| Crystal | Symmetry | Case | Method | Remark | Result |
|---|---|---|---|---|---|
| Ruddlesden-Popper Ba2HfO4 | - | (001) film at 0% biaxial strain, space group I4/mmm, the ideal Ruddlesden-Popper cell's axes a ≤ b | PBEsol on r²SCAN+rVV10 geometries | not checked against measurements | mean Born effective charge Z*aa of Ba 2.57 e; mean Born effective charge Z*bb of Ba 2.57 e; avg. Ba Born effective charge (BEC, cc component) 2.98 e; mean Born effective charge Z*aa of Hf 5.71 e; mean Born effective charge Z*bb of Hf 5.71 e; avg. Hf Born effective charge (BEC, cc component) 5.05 e |
| [TeO(OH)2(H2O)]⁰(aq) | - | singlet, see-saw structure | ωB97M-V/SMD//B3LYP-D4 with 12 explicit outer waters | - | net IAO charge on the outer-sphere waters 0.01 e |
| loss of F⁻ from CHF2CF2CH2F on gas-phase electron attachment to leave neutral CHF2CFCH2F | - | parent molecule: 1,1,2,2,3-pentafluoropropane | CCSD(T)//ωB97X-D3(BJ) | not checked against measurements | 0 K thermochemical threshold energy 1.72 eV |
| otherwise H-passivated Si(110) surface | - | reaction SiH2Br2(g) → SiH2Br* + Br* (dissociative adsorption) at two bonded surface atoms (bare Si and bare Si), periodic cell with a 1.25 nm² cross section | rev-vdW-DF2//r²SCAN+rVV10 | r2SCAN+rVV10 missed its lab check on barriers | Ea (from the adsorbed state) 0.03 eV; ΔE‡ relative to separated reactants -0.52 eV; reverse activation energy 1.90 eV; effective activation barrier E_eff (maximum height of any state above any preceding state) 0.03 eV |
| nickel monosilicide | Pnma | Cu diffusion by exchange with a vacancy, Si sublattice, paired with V_Si, lattice parameters b < a < c, rich limits at the elemental references or the onset of spontaneous vacancy formation, other compounds not considered | optB86b-vdW on r²SCAN geometries | the same calculation in r2SCAN missed its lab check; diffusion in real samples may be far faster | activation energy of diffusion with equilibrium vacancies, Ni-rich 2.06 eV; activation energy of diffusion with equilibrium vacancies, Si-rich 3.04 eV |
| polar orthorhombic (Pca21) ZrO2 with Y on 12.5% of the cation sites and compensating vacancies on 3.12% of the O sites, with the dopants filling adjacent cation planes in turn, normal to the polar phase's a axis | - | stress-free, Zr28Y4O62 cell, uniform polarization reversal with oxygen crossing the cation planes, through Pbcm | r2SCAN meta-GGA | the same calculation in r2SCAN+rVV10 missed its lab check; the polar phase is strongly distorted; includes an atom's hop to another site; real films switch at far lower fields | Ec,int from the path's maximum slope, forward direction 18.4 MV/cm; homogeneous-switching coercive field from the path's steepest slope, backward 16.3 MV/cm |
| amorphous HfO2 with 6.7 OH per 100 Å² of surface | - | reaction O-H* + HfCl4 → O-HfCl3* + HCl at a full inhibitor layer of butylphosphonic acid (bound by BuPO3H2 + OH* → PC4H10O3* + H2O; 3.3 per nm²), less one molecule per cell,, lateral cell area: 1.19 nm² | optB88-vdW//r²SCAN+rVV10 | not checked against measurements; an unconfirmed saddle; one patch of a glass that a learned potential made | apparent barrier (transition state vs. separated reactants) -1.53 eV; Ea from the adsorbed state 0.30 eV; shift of the transition-state energy by the inhibitor, inhibited less uninhibited surface, each at its best site -0.04 eV |
| silicon carbide | F-43m | four-layer hexagonal inclusion on (111), for the two interfaces together | HSE06 on r²SCAN geometries | - | fault-induced potential step ΔV (electron potential energy), crossing towards the cation face 0.505 eV |
| a-InGaZnO (In:Ga:Zn = 1:4:1) | - | H atom (of a hydroxyl; nearest O at 0.976 and 2.06 Å; its O has Ga at 1.97 Å (which has 5 O), Ga at 2.03 Å (5 O)) at interstitial H (charge +1; as a hydroxyl; nearest metals Ga at 2.5 Å, Ga at 2.5 Å, Ga at 2.7 Å, Ga at 2.7 Å and Ga at 2.8 Å) | LAK on r²SCAN geometries | such values missed their lab check, which had only other elements; a learned potential made the glass | ²H quadrupole coupling constant C_Q 0.264 MHz; EFG asymmetry parameter η 0.04 |
| Cl loss from MoClBr⁺ to give MoBr⁺ in the gas phase | - | - | ωB97M-V//ωB97X-D3(BJ) | not checked against measurements | ΔE_diss(0 K) 3.24 eV |
| bare Ru(0001) | - | tetrakis(dimethylamido)hafnium adsorbed on a full inhibitor layer of aniline (bound by aniline → C6H6N* + ½ H2; 1.9 per nm²), 1.57 nm² cell | transition-state theory on rev-vdW-DF2//r²SCAN+rVV10 | not checked against measurements; with estimated vibrations | log10 of the molecular desorption rate constant in s⁻¹ at 150 °C 12.0 |
| interstitial Cl in amorphous In-Zn oxide (In:Zn = 2:1) | - | charge -1, as a chloride ion, with Cl bonded to Zn at 2.43 Å, In at 2.55 Å | r2SCAN meta-GGA | a learned potential made the glass | highest local vibrational mode frequency of the defect (harmonic, frozen host) 244 cm-1; net charge on that Cl (Bader partitioning) -0.66 e |
| the gas-phase ion-pair formation e⁻ + ZnMe(SiCl3) → ZnMe⁺ + SiCl3⁻ + e⁻ | - | - | PBE0-D3(BJ)//ωB97X-D3(BJ) | not checked against measurements | 0 K thermochemical threshold energy 7.50 eV |
| α-quartz silica | P3221 | C_O–Cu_i center, q = +1, S = 1, approximate C1 symmetry | HSE06 hybrid DFT | the ground state is unsure | net spin magnetization summed over all C sites 1.14 electrons; net spin magnetization summed over all Cu sites 0.54 electrons; net spin magnetization summed over all O sites 0.25 electrons; net spin magnetization summed over all Si sites 0.07 electrons |
| amorphous oxide of Ga and Zn in the atomic ratio 1:1 | - | O atom (neighbours Ga at 1.81 Å (which has 4 O), Ga at 1.84 Å (3 O), Zn at 2.03 Å (5 O); 3.06 Å from the defect) at an O vacancy holding one H (charge 0; as H on metal; the missing O was bonded to 2 Ga and 1 Zn; nearest metals Ga at 1.8 Å, Ga at 2.0 Å, Zn at 2.4 Å, Ga at 3.6 Å and Ga at 3.7 Å) | LAK on r²SCAN geometries | not checked against measurements; a learned potential made the glass; this form is never the stable one in HSE06 | ¹⁷O isotropic hfcc -43.8 MHz; principal value of A(¹⁷O) with the smallest magnitude -32.8 MHz; intermediate-magnitude principal component of the oxygen-17 hyperfine interaction -33.2 MHz; principal value of A(¹⁷O) with the largest magnitude -65.4 MHz |
| [CoCl(H2O)5]2+ in water | - | singlet octahedral complex | B3LYP-D4/C-PCM with 12 explicit outer waters | - | mean bond length ⟨Co–Cl⟩ 2.262 Å; average cobalt–water bond length 1.925 Å; H-bond count with outer waters (solute as donor) 9; number of hydrogen bonds accepted from outer-sphere water molecules 1 |
| second transition state in the aqueous cleavage of the Si-Si bond of SiH(SiH3)2-SiH3 (a cluster model of silicon) by water | - | 3 further explicit waters, in pure water, direct path with no adduct; at this point: 2 H transfers | B3LYP-D4/C-PCM | - | Si–Si distance to the leaving group 3.983 Å; abs(ν_imag) 859 cm-1 |
| amorphous MoO3 with 4.1 OH/nm² (model of the native oxide on Mo) | - | reaction Ru(tmm)(CO)3 → Ru(tmm)(CO)2* + CO (Ru(tmm)(CO)3 = tricarbonyl(trimethylenemethane)ruthenium), lateral cell area: 1.46 nm² | rev-vdW-DF2//r²SCAN+rVV10 | not checked against measurements; may be too low, as electrons probably enter the slab's coarsely sampled conduction band; one patch of a glass that a learned potential made | final-state energy with products adsorbed, relative to reactants at infinite separation 0.81 eV; overall reaction energy, separated reactants to separated products 0.94 eV; energy of the separated products relative to the separated reactants, with surface annealing 0.84 eV; product desorption energy 0.14 eV |
| adlayer of NiCp on Al/Ni-terminated NiAl(110) | - | simulation cell of 0.94 nm² in the surface plane | rev-vdW-DF2 | not checked against measurements | average formation energy per adsorbate at a coverage of 1.1 nm⁻², relative to bulk Ni and gas-phase CH4 and H2 4.96 eV; average formation energy per adsorbate at a coverage of 2.1 nm⁻², relative to bulk Ni and gas-phase CH4 and H2 5.02 eV; average formation energy per adsorbate at a coverage of 3.2 nm⁻², relative to bulk Ni and gas-phase CH4 and H2 5.21 eV; average formation energy per adsorbate at a coverage of 4.3 nm⁻², relative to bulk Ni and gas-phase CH4 and H2 5.45 eV |
| ordered Hf0.5Zr0.5O2 | Pc | Al_Zr–V_O center, chemically ordered alloy, most stable configuration at every charge state | DD-r²SCAN | not checked against measurements | relaxation volume ΔV_rel of the -1 charge state, Fermi energy at the valence band edge -6.4 Å³; relaxation volume at charge -1, Fermi level at the bottom of the conduction band -8.6 Å³; change in formation energy per unit tensile biaxial strain in the (001) plane for charge state -1 with the Fermi level at the valence band maximum 94 meV/%; dE^f/dε under [100] uniaxial tension, charge state -1, EF = EV 31 meV/% |
| an N vacancy near the interface of Si3N4 on the polar faces of GaN | - | 1.4 Å into the GaN from interface 1, the Ga face, (0001), of GaN against Si3N4, at a site bonded to 4 Ga | HSE06 hybrid DFT | one site in one model; this method missed its lab check | (+3/+1) charge transition level above the VBM of GaN 0.44 eV; (+3/+1) charge transition level below the CBM of GaN 2.77 eV; Fermi level above the amorphous Si3N4 VBM at which charge states +3 and +1 have equal formation energy -0.09 eV; trap depth below the conduction band of amorphous Si3N4, +3/+1 transition 4.54 eV; (+1/0) charge transition level above the VBM of GaN 3.02 eV; (+1/0) charge transition level below the CBM of GaN 0.19 eV |
| gaseous Al(Me-amd) | - | name: (N,N'-dimethylacetamidinato)aluminium | binary-encounter-Bethe (BEB) theory on Hartree-Fock orbitals with an ωB97M-V threshold | not checked against measurements | σ_ion (total, electron impact, 50 eV) 16.7 Å²; σ_ion (total, electron impact, 70 eV) 17.3 Å²; σ_ion (total, electron impact, 100 eV) 16.6 Å²; σ_ion (total, electron impact, 200 eV) 13.0 Å²; σ_ion (total, electron impact, 500 eV) 7.54 Å²; σ_ion (total, electron impact, 1000 eV) 4.55 Å² |
| the reaction cyclo[CH(SiH)CHCHCHCH]* → cyclo[CH(Si)CHCHCHCH]* + H* on Si-terminated ZrSi2(021) (axes c < a < b) | - | - | r²SCAN+rVV10//rev-vdW-DF2 | the same calculation in rev-vdW-DF2 missed its lab check; the barrier may be too low, as DFT didn't follow the whole path | barrier height from the adsorbed reactant to the transition state 0.47 eV |
| Y_Zr–V_O pair at the 180° (100) DW in polar o-phase ZrO2 (Pca2_1) | - | same sign of tetragonal distortion in both domains, no polar-layer offset, defect of charge +1 at fractional coordinates (0, 0, 0) and (0.25, -0.25, 0.25) of the paraelectric parent, 3-coordinated oxygen site, wall area 51 Å² per defect | LDA on r²SCAN+rVV10 geometries | not checked against measurements; the defect changes its form as the wall passes; uncorrected for its images' field, which can attract the wall | absolute value of the defect energy difference between the two domains 0.135 eV |